GaHf4PN2 (space group P-6m2, hexagonal) / DFT (r2SCAN) / electric field gradient (EFG) Vzz at gallium nuclei -15.5 ×10²¹ V/m² / (Vxx − Vyy)/Vzz at the Ga site 0.00 / Ga quadrupolar coupling constant CQ (absolute value) 64.0 MHz / position of the highest-frequency peak in the gallium NQR spectrum 32.0 MHz / electric field gradient (EFG) Vzz at phosphorus nuclei 1.05 ×10²¹ V/m² / (Vxx − Vyy)/Vzz at the P site 0.00